DFT results

(101) surface of α-cristobalite SiO2 with a single-silanol density of 4.9 nm⁻², adsorbed product of the step O-Hf(C5H5)(NMe2)2* + H → O-Hf(C5H5)(NMe2)(NMeCH2)* + H2 (earlier: HfCp(NMe2)3 binds at O-H and loses NMe2 as HNMe2), adsorbed at a surface density of 0.61 × 10¹⁴ per cm² by r2SCAN on r2SCAN+rVV10 geometries (remark: the product may have lower forms) → shift of the vacuum level by the adsorbate (relative to the adsorbate-free surface) -0.55 eV